compound & symmetry & theory & E_form [eV/atom] \\
\hline
tetragonal Ni4 Pd3 V1 & I4/mmm, #139 & r2SCAN & -0.06 \\
ZrNbCu2Sn4 & P4mm & r2SCAN & -0.17 \\